TiAu4 in I4/m, +1% uniaxial strain along [100]
functional: DFT (PBEsol)
atomic volume: 16.6 Å³ per atom

TiTaNiGa₅ in P4/mmm, no. 123
functional: PBEsol+DMFT
largest long-lived d-shell local moment in the paramagnetic state: 0.290 Bohr magnetons
highest instantaneous on-site magnetic moment of the d electrons: 1.660 Bohr magnetons
quasiparticle mass renormalisation: 1.422

HfRu2Cu in P4/mmm, at 4 GPa
functional: DFT (r2SCAN)
unit cell dimension a: 3.894 angstrom
lattice parameter c: 3.776 angstrom
calculated density: 12.88 g/cm³
mean nearest-neighbor separation: 2.712 angstrom
min. Ru–1NN distance: 2.712 angstrom
longest Ru bond length in the first coordination shell: 2.753 angstrom

Pt2NiAuAl6 in P3m1
functional: optPBE-vdW
E_form: -0.75 eV atom⁻¹